Computed values

At the r²SCAN level, orthorhombic ReTiB (No. 63) shows a density of 11.58 g cm⁻³, a signed distance to the hull of all other phases (positive above) of 5 meV/atom, a cohesion energy of 6.90 eV per atom and an electronic DOS g(EF) of 0.28 per eV per atom.
According to r²SCAN+rVV10, chalcopyrite silver indium telluride has a density of 5.93 g cm⁻³, a signed distance to the hull of all other phases (positive above) of -20 meV/atom and a cohesion energy of 3.03 eV per atom. In the lab, it shows a density of 6.12 g/cm³ (chalcopyrite, X-ray) and a cohesive energy of 2.68 eV per atom (mass spectrometry).
According to r²SCAN+rVV10, wurtzite zinc telluride (No. 186) has a density of 5.70 g cm⁻³, a signed distance to the hull of all other phases (positive above) of 6 meV/atom and a cohesion energy of 2.62 eV per atom. Experiment gives ZnTe (F-43m) a cohesive energy of 2.28 eV per atom (heats of formation). Experiment gives ZnTe (zincblende, F-43m) a density of 5.639 g/cm³.
At the r²SCAN level, sinhalite (AlMgBO4) shows a density of 3.46 g cm⁻³, a signed distance to the hull of all other phases (positive above) of -12 meV/atom and a cohesion energy of 6.29 eV per atom. In the lab, it shows a density of 3.42 g/cm³ (sinhalite, specific gravity of mineral).
According to r²SCAN, α-Zr2O(PO4)2 (C2/m) has a density of 3.73 g cm⁻³, a signed distance to the hull of all other phases (positive above) of -25 meV/atom and a cohesion energy of 6.43 eV per atom.
According to r²SCAN, monoclinic Tb5GeTe5 (No. 12) has a density of 7.27 g cm⁻³, a signed distance to the hull of all other phases (positive above) of -2 meV/atom and an electronic DOS g(EF) of 0.22 per eV per atom.
According to PBEsol, orthorhombic Y7SbS5 (No. 63) has a density of 5.21 g cm⁻³, a signed distance to the hull of all other phases (positive above) of 10 meV/atom and an electronic DOS g(EF) of 0.64 per eV per atom.
According to r²SCAN+rVV10, cubic GeTe (Fm-3m) has a density of 6.33 g cm⁻³ and a cohesion energy of 3.30 eV per atom. As measured, it has a density of 6.14 g/cm³ (halite). As measured, GeTe (R3m) has a cohesive energy of 589 kJ/mol, or 3.05 eV per atom (heats of formation).
At the r²SCAN level, monoclinic GaPd48P15 (No. 8) shows a density of 9.97 g cm⁻³, a signed distance to the hull of all other phases (positive above) of 2 meV/atom, a cohesion energy of 4.42 eV per atom and an electronic DOS g(EF) of 0.32 per eV per atom.
According to r²SCAN, LuBi3O6 (Ia-3) has a density of 9.18 g cm⁻³, a signed distance to the hull of all other phases (positive above) of 97 meV/atom and a cohesion energy of 4.65 eV per atom.
According to r²SCAN, rhombohedral Na5BrCl4 (No. 166) has a density of 2.44 g cm⁻³, a signed distance to the hull of all other phases (positive above) of 4 meV/atom and a cohesion energy of 3.23 eV per atom.
At the r²SCAN+rVV10 level, monoclinic Hg3Tl2Se4 (No. 15) shows a density of 8.83 g cm⁻³, a signed distance to the hull of all other phases (positive above) of -22 meV/atom and a cohesion energy of 2.30 eV per atom.
According to r²SCAN, tetragonal SnIn2MgAs4 (No. 121) has a density of 4.97 g cm⁻³, a signed distance to the hull of all other phases (positive above) of 0 meV/atom and a cohesion energy of 3.06 eV per atom.
At the r²SCAN level, monoclinic Mo8Ti24C24O (No. 6) (spin-unpolarized) shows a density of 5.82 g cm⁻³, a cohesion energy of 6.86 eV per atom and an electronic DOS g(EF) of 0.355 per eV per atom.
At the r²SCAN+rVV10 level, monoclinic Bi3Se2S2 (No. 12) shows a density of 6.87 g cm⁻³, a signed distance to the hull of all other phases (positive above) of 134 meV/atom, a cohesion energy of 3.03 eV per atom and an electronic DOS g(EF) of 0.39 per eV per atom.
At the r²SCANh level, cubic RuGe53 (No. 216) shows a density of 5.39 g cm⁻³ and a signed distance to the hull of all other phases (positive above) of 40 meV/atom.